{"compound": "tetragonal Ag6AuPd", "space_group": "No. 123", "system": "neutral antisite Ag on the Au sublattice (AgAu), simulation box of 32 atoms", "method": "r2SCAN", "N(E) within ~0.4 eV of EF [states/eV per atom]": 0.240}
{"compound": "trigonal PtSe4Ti", "space_group": "No. 164", "method": "LDA (VWN)", "N(E) within ~0.4 eV of EF [states/eV per atom]": 0.320}
{"compound": "SnSi7", "space_group": "P3m1", "system": "neutral Si vacancy (site 7 of 7), 32-atom cell", "method": "PBEsol", "N(E) within ~0.4 eV of EF [states/eV per atom]": 0.189}
{"compound": "In3NPAs", "space_group": "P3m1", "system": "C substituting for P, 1 in 4", "method": "PBEsol", "N(E) within ~0.4 eV of EF [states/eV per atom]": 0.140}
{"compound": "tetragonal O6Sr2TaTi", "space_group": "No. 123", "system": "Sn-for-Ti substitution (SnTi), 1 out of 4", "method": "PBE", "N(E) within ~0.4 eV of EF [states/eV per atom]": 0.229}
{"compound": "cubic CuRh2Se4", "space_group": "No. 227", "method": "r2SCAN", "remark": "doubtful", "N(E) within ~0.4 eV of EF [states/eV per atom]": 0.432}
{"compound": "W2Mo3Si3", "space_group": "C2/c", "system": "Al substituting for Si (next to 4 Mo, 2 Si and 4 W), 1 in 12", "method": "r2SCAN", "N(E) within ~0.4 eV of EF [states/eV per atom]": 0.541}
{"compound": "tetragonal CdO2Zn", "space_group": "No. 123", "method": "PBEsol+D3(BJ)", "N(E) within ~0.4 eV of EF [states/eV per atom]": 0.139, "mixing energy relative to CdO and ZnO in the Fm-3m structure [meV atom⁻¹]": 113.9}
{"compound": "PdPtSTe", "space_group": "Pmm2", "system": "Bi substituting for Pt, 25% Bi", "method": "PBEsol", "remark": "doubtful: the average over energy may be far from the value at the Fermi level itself, and can even change the other way", "N(E) within ~0.4 eV of EF [states/eV per atom]": 0.260}
{"compound": "HfSeTe", "system": "Sb-for-Se substitution (SbSe) in a sheet, x_Sb = 25%", "method": "PBEsol", "N(E) within ~0.4 eV of EF [states/eV per atom]": 0.271}
{"compound": "C2Si3", "space_group": "Cm", "method": "PBEsol", "N(E) within ~0.4 eV of EF [states/eV per atom]": 0.123}
{"compound": "hexagonal ditantalum nitride", "space_group": "No. 162", "system": "neutral Ta self-interstitial (Ta_i), simulation box of 27 atoms", "method": "LDA", "N(E) within ~0.4 eV of EF [states/eV per atom]": 0.444}
{"compound": "trigonal SSeTe2Zr2", "space_group": "No. 156", "system": "Br-for-Te substitution (BrTe) (site 1 of 2), 1 out of 8", "method": "LDA", "N(E) within ~0.4 eV of EF [states/eV per atom]": 0.523}
{"compound": "hexagonal B4ReRu", "space_group": "No. 187", "method": "LDA", "N(E) within ~0.4 eV of EF [states/eV per atom]": 0.203}
{"compound": "Ta2TiC3", "space_group": "I4/mmm", "system": "Mn substituting for Ti, 1 in 5", "method": "PBEsol", "N(E) within ~0.4 eV of EF [states/eV per atom]": 0.332, "spin polarization near the Fermi level [%]": -4.86, "net spin magnetization integrated over the cell [μB]": 1.708, "largest atomic spin magnetic moment [μB]": 1.945}
{"compound": "cubic HfRu2Zr", "space_group": "No. 225", "method": "r2SCAN", "N(E) within ~0.4 eV of EF [states/eV per atom]": 0.265}